Simulation summary

Calculations on Si2Te [Cmcm] (at 2 GPa) with rVV10 yield a volume per atom of 25.3 Å^3/atom.
Calculations on tetragonal Nb2TiN [P4/nmm] with PBEsol (remark: without LO-TO splitting) yield a highest Γ-point phonon frequency of 628 1/cm.